Calculated properties

Crystal, System, Functional, Remark, Result
"Ru (0001), bare", "reaction [C5H7N2]* + Ru(tmm)(CO)3 → [C5H7N2]Ru(tmm)(CO)2* + CO (Ru(tmm)(CO)3 = tricarbonyl(trimethylenemethane)ruthenium) at a full inhibitor layer of 1,3-dimethylimidazol-2-ylidene (bound by IMe → C5H7N2* + ½ H2; 3.8 per nm²), less one molecule per cell,, 1.57 nm² cell", rev-vdW-DF2//r2SCAN+rVV10, not checked against measurements, "ΔE_rxn (separated reactants → adsorbed products) 0.32 eV; reaction energy including product desorption, relative to the separated reactants 1.58 eV"
"Mo (110), bare", "reaction Ru(EtCp)2 → C14H17Ru* + H* (by C-H scission; Ru(EtCp)2 = bis(ethylcyclopentadienyl)ruthenium) at a full inhibitor layer of ethanol (bound by EtOH → C2H5O* + ½ H2; 5.9 per nm²), 1.54 nm² cell", r2SCAN+rVV10, not checked against measurements, ΔE_rxn (separated reactants → adsorbed products) -0.31 eV